{"compound": "a-HfO2", "system": "one He atom, at one supercell's bottleneck, ringed by 4 Hf and 4 O atoms and centred 1.89 Å from the nearest atom of the empty host, with a closest He–O contact of 2.09 Å", "method": "rev-vdW-DF2 on r2SCAN+rVV10 geometries", "remark": "not checked against measurements; a learned potential made the glass; the top is approximate, as no saddle converged", "overall permeation barrier along the optimal minimum-energy path (MEP) through the glass, referenced to the isolated gas species [eV]": 1.58, "diffusion barrier (highest point on the lowest-barrier path through the glass, relative to the lowest-energy site) [eV]": 1.48}
{"compound": "Al(CH3)(ad) + H(ad) → Al(ad) + CH4(ad) on Al/Sc-terminated Al3Sc(111)", "method": "optB88-vdW//rev-vdW-DF2", "remark": "this method puts whole depositions too far uphill", "reaction energy with each species adsorbed separately [eV]": 0.24}